First-principles data

Within DD-RSH-CAM with spin-orbit coupling, Y₂NF₃ (space group P4̄m2) is found to have a calculated excess of the least direct gap over the band gap by DD-RSH-CAM of 0.82 eV.

Within DD-RSH-CAM with spin-orbit coupling, ZnGa2ZrN4 (space group P3m1) is found to have a calculated excess of the least direct gap over the band gap by DD-RSH-CAM of 0.31 eV.

HfTiNb₂O₆N₂ (space group P1̄) was studied in DD-RSH-CAM with spin-orbit coupling, where its calculated excess of the least direct gap over the band gap by DD-RSH-CAM equals 0.10 eV.

Within DD-RSH-CAM with spin-orbit coupling, ordered Sn₀.₅Ge₀.₅S (space group Pmn2₁) is found to have a calculated excess of the least direct gap over the band gap by DD-RSH-CAM of 0.49 eV.

Within DD-RSH-CAM with spin-orbit coupling, chalcopyrite CuGaS₂ (space group I4̄2d) is found to have a calculated excess of the least direct gap over the band gap by DD-RSH-CAM of 0.00 eV.

Within DD-RSH-CAM with spin-orbit coupling, LiAl₃SiAs₂ (space group P3m1) is found to have a calculated excess of the least direct gap over the band gap by DD-RSH-CAM of 0.73 eV.